Computed values

| formula | case | theory | remark | IR intensity per cell with the field normal to the surface [km/mol] |
|---|---|---|---|---|
| SiO2(101) (α-cristobalite, 4.9 single silanols/nm²) | band of the Si-O stretch of O bonded to Hf and Si (one mode per cell) at the reacting site before the step O-Hf(C5H5)(OH)2* + H2O → O-Hf(OH)3* + CpH (earlier: HfCp(NMe2)3 binds at O-H and loses NMe2 as HNMe2, then H2O replaces the grafted group's NMe2 with OH, releasing HNMe2 (twice)), supercell cross-section 1.6 nm² | r²SCAN+rVV10 | not checked against measurements | 250 |